Simulation summary

bulk ZnTe (F-43m) in which P substitutes for 6.25% of the Te (N_P = 1.1×10²¹ cm⁻³), ordered doping with neutral centers, lattice parameters constrained to undoped r2SCAN+rVV10 values, excluding spin-orbit coupling
functional: HSE06 on r²SCAN geometries
remark: not checked against measurements
E_VBM − E_F of the pure host at equal hole concentration with a homogeneous compensating background charge: 0.260 eV